Computed values

Formula & Symmetry & System & Functional & Result & measured \\
\hline
orthorhombic Mg2Cu6Si3 & Ibam & - & r2SCAN & volume 13.4 Å³/atom & - \\
orthorhombic HgCl2 & Cmce & - & rev-vdW-DF2 & density 5.27 g/cm³; energy above competing phases 9 meV/atom & HgCl2 (Pnma): density = 5.4 g/cm³ (298 K) \\
rhombohedral KHoS2 & R-3m & carriers: electrons & a thermal average over PBEsol's bands (fitted to HSE06's) & electrons' conductivity mass on HSE06's bands 0.546 mₑ & - \\
trigonal TiSeS & P-3m1 & - & r²SCAN+rVV10 & net moment 0.00 μB/atom & - \\